Within HSE06@PBE, defect chalcopyrite Ga2HgSe4 is found to have a calculated minimum direct energy gap of 1.769 eV. In experiments on it, the smallest direct gap is 1.95 eV (thiogallate, 300 K, optical).

Si (C2/m) (+3.6% biaxial strain in the (010) plane) was studied in evGW@r²SCAN, where its calculated minimum direct energy gap equals 1.667 eV. As measured, unstrained Si (Fd-3m) has a smallest direct gap of 3.4 eV (298 K, at Γ).

Within rMGGAC, BiInRb2Cl6 (No. 146) is found to have a calculated minimum direct energy gap of 2.636 eV.

GeS2 (No. 137) (at a pressure of 3 GPa) was studied in r²SCAN, where its calculated minimum direct energy gap equals 1.873 eV.